Calculated properties

When CrIn14Ge6S28 [P-1] is calculated with r2SCANh, the mean atomic volume is 22.5 Å3/atom.